Calculated properties

Calculations on MoO2Cl2 adsorbed on a full inhibitor layer of (dimethylamino)trimethylsilane (bound by SiMe3(NMe2) + H* → SiC3H9* + C2H7N; 0.7 per nm²) on methylated amorphous SiO2 as a model for SiOCH, with 2.8 Si–CH3 nm⁻² and 1.4 OH nm⁻² (1.45 nm² of surface per supercell) with r2SCAN+rVV10 (remark: one patch of a glass that a learned potential made; the slab may have a lower form) yield a minimum Mo(molecule)–H(surface) distance of 3.04 Å, a z-position of the precursor Mo relative to the top heavy atom of the undisturbed layer of -1.1 Å and a Bader charge of the adsorbate of 0.00 e. Calculations on bis(cyclopentadienyl)dihydridomolybdenum adsorbed on native oxide of tungsten, modeled as amorphous WO3 with 4.1 OH per nm² (1.46 nm² of surface per supercell) with r2SCAN+rVV10 (remark: one patch of a glass that a learned potential made) yield a minimum Mo(molecule)–H(surface) distance of 2.46 Å and a Bader charge of the adsorbate of 0.22 e. With r2SCAN+rVV10, we obtain for MoO2Cl2 adsorbed on H-passivated Si(100)-2×1 with each dimer atom bonded to one H (1.18 nm² of surface per supercell) (remark: a lower, reacted state exists) a minimum Mo(molecule)–H(surface) distance of 2.64 Å.